First-principles data

- one excess H2O in molecular or dissociated (2 OH) form in a-InGaZnO (In/Ga/Zn = 4/1/1), at a site beside a void where it rests at charge 0 as two hydroxyls, with O bonded to In at 2.29 Å, In at 2.30 Å, In at 2.36 Å, and O bonded to In at 2.16 Å, In at 2.26 Å, In at 2.29 Å, Fermi level at the conduction band minimum, against water vapour: HISS (remark: a learned potential made the glass; not checked against measurements, and a related check on crystals missed; without dispersion; one site in one model; includes a lasting rearrangement of the glass) defect formation energy E^f[X^q] for q = 0 -1.55 eV
- the aqueous oxidation of the Si-Ge bond of Si(GeH3)(OH)2-GeH3 (a cluster model of SiGe) by ClO⁻, 3 further explicit waters, etchant at 1 mol/L, multistep oxidation: ωB97M-V/SMD//B3LYP-D4 (remark: this method missed its lab check) relative Gibbs energy of the pre-reactive complex (25 °C, separated reactants as zero) 15.8 kJ/mol, ΔG(INT) vs. separated reactants (adduct, 25 °C) 26.7 kJ/mol, Gibbs energy of the second transition state relative to the separated reactants (Ge-O forms, Si-Ge breaks and O-Cl breaks, 25 °C) 40.0 kJ/mol, relative Gibbs energy of the post-reaction complex (25 °C, separated reactants as zero) -438.3 kJ/mol
- clean W(110) surface, reaction [C4H12NSi]* + Ta(NMe2)5 → NMe2* + [C4H12NSi]Ta(NMe2)4* (Ta(NMe2)5 = pentakis(dimethylamido)tantalum) at a full inhibitor layer of bis(dimethylamino)dimethylsilane (bound by SiMe2(NMe2)2 → SiC4H12N* + C2H6N*; 1.3 per nm²), 1.48 nm² cell, gas at 10 Pa: transition-state theory on rev-vdW-DF2//r2SCAN+rVV10 (remark: not checked against measurements; from a constrained structure, not a true saddle; with estimated vibrations) log10 of the surface reaction rate constant relative to the adsorbed state, k in s⁻¹, T = 250 °C -32.7
- CaF2-type CoSi₂, Si_Co center: RPBE (remark: not checked against measurements) principal value of the isotropic elastic dipole tensor, P (positive = expansive) 8.2 eV